DFT results

compound	theory	formation energy per atom [eV atom⁻¹]
C14 Laves phase Cr$_2$Ti	r2SCAN+D3	0.09